Q: What does PBEsol give for Cu3AgP8 [#4]?
A: The net spin moment is 0.00 μB/atom.

Q: What does HSE06 give for Pb2HfO6 [#58]?
A: The net spin moment is 0.00 μB/atom.

Q: What does r2SCAN give for Co7Pt [#187]?
A: The net spin moment is 1.64 μB/atom.

Q: What does rev-vdW-DF2 give for LiAu2 [#166]?
A: The net spin moment is 0.00 μB/atom.

Q: What does r²SCAN+U give for BiCoNbO5 [Pbam]?
A: The net spin moment is 0.00 μB/atom.

Q: What does r2SCAN give for Ga3O4 [#12]?
A: The net spin moment is 0.00 μB/atom.

Q: What does r²SCAN+D4 give for AlHfTe [#129]?
A: The net spin moment is 0.00 μB/atom.

Q: What does HSE06 give for P2O5 [Fdd2]?
A: The net spin moment is 0.00 μB/atom.

Task: estimate the HSE06 result for K10Zn4Ge4Se3S14 [#160].
Answer: net spin moment 0.00 μB/atom

Task: estimate the r²SCANh result for Pb3W2O9 [#166].
Answer: net spin moment 0.00 μB/atom

Task: estimate the r2SCAN result for LaPtSb [#186].
Answer: net spin moment 0.00 μB/atom

Task: estimate the r2SCAN result for calcite-type InBO3 [#167].
Answer: net spin moment 0.00 μB/atom

Q: What does r²SCAN+rVV10 give for LiInF2 [I4/mcm]?
A: The net spin moment is 0.00 μB/atom.

Q: What does HSE06+D3 give for HgInAlSe4 [#82]?
A: The net spin moment is 0.00 μB/atom.

Task: estimate the r²SCAN+U result for Ag2Ni4Mn3Fe(PO4)6 [#5] (remark: the magnetic order is undecided).
Answer: net spin moment 0.23 μB/atom

Q: What does r2SCAN give for CsAgCuNbTe4 [Ama2]?
A: The net spin moment is 0.00 μB/atom.

Q: What does r2SCAN give for MgZnNbO2F3 [Pmn21]?
A: The net spin moment is 0.00 μB/atom.

Q: What does r2SCAN give for MgAl2HfN4 [#7]?
A: The net spin moment is 0.00 μB/atom.

Task: estimate the r²SCAN+rVV10 result for BiSbTe3 [C2/m].
Answer: net spin moment 0.00 μB/atom

Q: What does r2SCAN give for BaWO3F2 [#14]?
A: The net spin moment is 0.00 μB/atom.

Q: What does r2SCAN give for MgBeS2 [#33]?
A: The net spin moment is 0.00 μB/atom.

Q: What does r2SCAN give for Cd2Si3Se7S [P1]?
A: The net spin moment is 0.00 μB/atom.

Q: What does HSE06 give for Zr2MoN4 [#62]?
A: The net spin moment is 0.00 μB/atom.

Task: estimate the HSE06 result for Al2WO6 [#136].
Answer: net spin moment 0.00 μB/atom